wurtzite CdS (space group P63mc), neutral S vacancy, 36-atom cell, S-rich | PBEsol (remark: doubtful) | defect formation energy 2.76 eV
Mo2Se3Te (space group P3m1), neutral F interstitial, 24-atom cell, from the pure elements | rev-vdW-DF2 | defect formation energy -0.36 eV
ZrN (zirconium nitride) (space group P6₃/mmc), neutral Zr-site vacancy (V_Zr), N-rich limit, 36-atom supercell | LDA | defect formation energy 0.66 eV
ThPt₂ (space group Fd-3m), neutral Th-site vacancy (V_Th), Pt-rich limit, 24-atom supercell | PBEsol | defect formation energy -2.58 eV
Sr₂CaF₆ (space group P-3m1), neutral interstitial Cu atom (Cuᵢ), 36-atom supercell, elemental reference states | PW91 (remark: doubtful: it includes the strain energy of another functional's geometry) | defect formation energy 5.63 eV
Mg₂GaAl₃O₈ (space group R-3m), neutral Al-site vacancy (V_Al), 28-atom supercell, elemental reference states | r2SCAN+D3(BJ) (remark: doubtful: it includes the strain energy of another functional's geometry) | defect formation energy 12.74 eV
cubic zinc sulphide, neutral interstitial H atom (Hᵢ), Zn-rich limit, 32-atom supercell | LDA | defect formation energy 2.36 eV
RuAl (ruthenium aluminide) (space group R-3m), neutral antisite Ru on the Al sublattice (Ru_Al), biaxially strained by -1.5% in the (111) plane, supercell of 32 atoms, ruthenium-rich | PBEsol | defect formation energy 1.19 eV
Li2TaNbO6 (space group R3), neutral Li vacancy (site 2 of 2), 40-atom cell, from the pure elements | MACE-MPA-0 (machine-learned potential) | defect formation energy 4.08 eV
Si4C3Ge (space group Pmm2), neutral Ge-on-Si antisite (next to 2 C), 32-atom cell, from the pure elements | PBEsol | defect formation energy 0.48 eV
Ca₃GeO (space group Imma), neutral Ca-site vacancy (V_Ca) (11-fold site), 30-atom supercell, elemental reference states | PBEsol | defect formation energy 2.12 eV
NbW₃S₈ (space group Pmm2), neutral S-site vacancy (V_S) (site 3 of 4), 24-atom supercell, elemental reference states | rev-vdW-DF2 (remark: doubtful: it includes the strain energy of another functional's geometry) | defect formation energy 3.31 eV
FeNi₂O₄ (space group I4₁/amd), neutral antisite Ni on the Fe sublattice (Ni_Fe), 28-atom supercell, elemental reference states | PBE (remark: doubtful: the cells may be in different spin or electronic states, so their differences needn't come from the stated change) | defect formation energy -2.67 eV
anatase HfO2 (space group I41/amd), neutral O vacancy, 30-atom cell, Hf-rich | MACE-MPA-0 (machine-learned potential) | defect formation energy 0.30 eV
Si (silicon) (space group I4₁/amd), neutral Si self-interstitial (Siᵢ), biaxially strained by +1% in the (001) plane, supercell of 32 atoms, pure-element chemical potentials | MACE-MPA-0 (machine-learned potential) | defect formation energy 2.87 eV
MnBi₂Se₄ (space group P-1), neutral Se-site vacancy (V_Se) (site 3 of 4), 28-atom supercell, elemental reference states | PBEsol (remark: not the ground state) | defect formation energy 1.86 eV